Calculated properties

transition-state theory on optB88-vdW//r2SCAN+rVV10 gives the reaction O-H* + Hf(OtBu)4 → O-Hf(OtBu)3* + tBuOH (Hf(OtBu)4 = tetrakis(tert-butoxo)hafnium) at a full inhibitor layer of aniline (bound by aniline + OH* → C6H6N* + H2O; 4.2 per nm²), less one molecule per cell, on a-HfO$_2$ (6.7 OH/nm²) (1.19 nm² periodic slab, gas held at 10 Pa) (remark: not checked against measurements; a surface atom is drawn up, over an unknown barrier; an unconfirmed saddle; one patch of a glass that a learned potential made; with estimated vibrations) a log10 of the reverse rate constant in s⁻¹ (250 °C) of 12.4 and a log10 of the reaction probability per collision (250 °C) of -9.4.